DFT results

## Nb(S₂)(P₂S₆) [Cmce, #64]
r2SCAN+rVV10 results
vibrational free energy (50 K): 52 meV/atom
vibrational free energy (100 K): 49 meV/atom
vibrational free energy (200 K): 36 meV/atom
vibrational free energy (298 K): 13 meV/atom
vibrational free energy (600 K): -94 meV/atom
vibrational free energy (1000 K): -292 meV/atom

## SrZrO3 [Cmcm], holes
r2SCAN with spin–orbit coupling results
Seebeck coefficient at 900 K (doping 1e+18 per cm³): 871 μV/K
Seebeck coefficient at 900 K (doping 1e+19 per cm³): 672 μV/K
Seebeck coefficient at 900 K (doping 1e+20 per cm³): 474 μV/K
Seebeck coefficient at 900 K (doping 1e+21 per cm³): 281 μV/K